Simulation summary

1. bixbyite indium sesquioxide (space group No. 206), nearest-neighbor Zr_In–V_In pair, charge -1, spin 1/2, on the In site with 6 O at a mean 2.18 Å and the In site with 6 O at a mean 2.19 Å, about C1 symmetry, nucleus: In with 6 O at 2.14 to 2.20 Å, 4.51 Å from the atom with the most spin: DD-PBE0 on HSE06 geometries (remark: this charge is never the stable one) quadrupole coupling eQVzz/h of ¹¹⁵In 149 MHz, net spin on the atom (in its Voronoi cell) 0.000 electrons